{"compound": "HfPdZn2", "space_group": "F-43m", "method": "r²SCAN", "spectral reflectance R(λ) at 450 nm [%]": 38, "spectral reflectance R(λ) at 550 nm [%]": 42, "spectral reflectance R(λ) at 633 nm [%]": 59, "spectral reflectance R(λ) at 650 nm [%]": 62}
{"compound": "La4Rh2Au5", "space_group": "P2/m", "method": "r²SCAN", "spectral reflectance R(λ) at 450 nm [%]": 49, "spectral reflectance R(λ) at 550 nm [%]": 48, "spectral reflectance R(λ) at 633 nm [%]": 50, "spectral reflectance R(λ) at 650 nm [%]": 50}